Simulation summary

hybrid DFT (HSE06) gives CuGaCr4Te8 (F-43m) a calculated band gap of 0.00 eV.
Boltzmann equation in PET-OMat, on a structure that the potential relaxed and DFT didn't gives rhombohedral NdBa2SbO6 (R-3, No. 148) (temperature: 300) a ratio of coherences' conductivity κC to total lattice thermal conductivity at 300 K (Boltzmann equation, machine-learned force field) of 21.99 %, a fractional four-phonon scattering rate Γ4/Γ_tot of heat-carrying phonons at 300 K from the Boltzmann transport equation (BTE) using an ML interatomic potential of 21.5 %, a mean free path above which phonons carry half of the heat at 300 K (Boltzmann transport, machine-learned potential) of 2.3 nm, a lattice thermal conductivity along the a axis at 300 K from the Boltzmann transport equation with a machine learning interatomic potential of 1.52 W/m·K, a BTE-calculated LTC along the b axis at 300 K using a machine-learning force field (MLFF) of 1.52 W/m·K and a c-axis lattice thermal conductivity at 300 K from the Boltzmann transport equation with a machine-learned potential of 1.65 W/m·K.